DFT results

CuMg3Y2 (R-3m, #166), neutral Cu vacancy (V(Cu)), 24-atom cell | SOGGA11 | density of states N(E) averaged over approximately EF ± 0.4 eV 0.996 states/eV per atom
Co4Ir6MoRu (P-1, #2) | GGA-PBEsol | atomic volume 13 Å^3/atom
GaInTe3 (P2_1/c, #14), (001)-oriented surface, 16.6 Å film | GGA-PBEsol | ionisation energy 5.0 eV
AuLaO (P4/nmm, #129), substitutional Zn impurity at the Au site (Zn(Au)), 1 in 16 | r²SCAN | lattice parameter a 4.049 angstrom | c-axis lattice parameter 7.568 angstrom | average distance from the impurity site to the 9 nearest atoms 3.203 angstrom | ΔV/V (per-atom volumes) 0.026 %
SiSe (Cmc21), sheet, 1 layer | r2SCAN+D4 | electron affinity χ 4.1 eV
CoNb4Ni7 (P-3m1, #164) | r²SCAN (remark: doubtful: it includes the strain energy of another functional's geometry) | mixing energy relative to NbCo2 and NbNi2 in the P63/mmc structure 15.00 meV atom⁻¹
TiZn (P4/mmm, #123) | PET-MAD-S 1.6 (machine-learned potential) | formation energy per atom -0.2 eV/atom
RbSr2O6I (R-3), Te substituting for I, 1 in 4 | MACE-MPA-0 (machine-learned potential) | energy of substitution -2.0 eV